First-principles data

We ran LDA on Sr3V2O8 in R-3m (+1.5% isotropic strain within the (0001) plane) and found that its effective mass of electrons is 1.79 m0.
We ran r2SCAN+D3(BJ) on CCl3F3Si in C2/m (at 1 GPa) and found that its effective mass of electrons is 2.04 m0.
When Na2AgTlF6 in R3 (at 2.5 GPa) is calculated with HSE, the effective mass of electrons is 0.60 m0.
When La2TaNbN4O2 in Pm is calculated with r²SCAN, the effective mass of electrons is 0.80 m0.
We ran r²SCAN on LuBiSi2O7 in C2 (remark: doubtful) and found that its effective mass of electrons is 1.94 m0.
We ran GGA-PBEsol on P3Cl14Br in I4/m (-2% strain applied along the [110] axis) and found that its effective mass of electrons is 0.56 m0.
We ran r2SCAN+rVV10 on Sn2Zr2S7Se in P3m1 and found that its effective mass of electrons is 0.68 m0.
When CdBe3Se2Te2 in R3m is calculated with r2SCAN+rVV10, the effective mass of electrons is 0.21 m0.
We ran LMBJ on 4H-GeC in P63mc (-4.5% uniaxial strain along [0001]) and found that its effective mass of electrons is 0.36 m0.
When Ba2YBiO2Te3 in Cm (lattice fixed to that of Ba2ScBiO2Te3) is calculated with GGA-PBEsol, the effective mass of electrons is 0.57 m0.
We ran r2SCAN+D3(BJ) on C4H20Cl6Ir2O6 in P-1 (+0.8% biaxial strain in the (001) plane) (remark: doubtful) and found that its effective mass of electrons is 3.98 m0.
We ran r²SCAN on InGa4P2As3 in Imm2 (-3% strain applied along the [010] axis) and found that its effective mass of electrons is 0.08 m0.